Simulation summary

Crystal	Space group	System	Method	Remark	Result
Li4Si2PN3	Amm2	-	vdW-DF-cx	-	V/N 17 Å³/atom
Ga5P4As	R3m	(11-20) facet, t_film = 3.9 Å	PBEsol	-	ionisation energy 5.5 eV
zinc sulphide (ZnS)	-	film with its surfaces parallel to the (10-10) planes, around 10 angstroms thick, outermost sulfur swapped out for tellurium	PW91	-	computed min. direct gap 0.887 eV
defect chalcopyrite zinc thiogallate	-	neutral v_Ga (site 2 of 2), 35 atoms/cell	r2SCAN+rVV10	-	total spin moment per cell 3 μB; largest atomic spin magnetic moment 0.370 μB
Ta2NbN3	P-62m	W_Nb, 1 of 6 replaced	PBEsol	-	N(E) within ~0.4 eV of EF 0.156 states/eV per atom
Cu3Al4	C2/m	(100) surface, 13.0 Å film	PBE	-	N(E) within ~0.2 eV of EF 0.346 states/eV per atom
LaAu3	P63/mmc	(0001) facet, t_film = 7.1 Å	vdW-DF-cx	doubtful	N(E) within ~0.2 eV of EF 0.321 states/eV per atom
rock salt lutetium bismuthide	-	(001) facet, t_film = 12.3 Å	PBEsol	-	E_vac − EF 4.1 eV
orthorhombic ruthenium diboride	-	neutral H_i, in the boron-rich limit, using a cell of 24 atoms	PBEsol	-	formation energy 1.3 eV
Bi2Sb4Se2Te7	Cm	-	SevenNet-0+D3(BJ) (machine-learned potential)	-	bulk modulus 43 GPa
NiPtTe4	C2/m	-	PBE+D3(BJ)	-	N(E) within ~0.4 eV of EF 0.475 states/eV per atom; ħω_p (directional average) 4.752 eV; product of resistivity and electron mean free path, averaged over directions 14.97 10⁻¹⁶ Ω m²; alloy formation enthalpy from the P-3m1 parent compounds NiTe2 and PtTe2 10.92 meV/atom
Ag3Cu3Sn2	Pm	-	PET-OMAD-S (machine-learned potential)	-	enthalpy of formation 0.0 eV/atom